crystal, system, functional, remark, reactive adsorption energy from the gas (negative if exothermic) [eV]
"CO adsorbed on Si(100)-(2×1), with one F on each dimer atom", "coverage 0.85 per nm², reacted: its C on 2 Si, inserted into a surface bond, and in the surface 1 Si-Si bond opened", ωB97M-V//r2SCAN+rVV10, not checked against measurements; other products may be lower, -0.03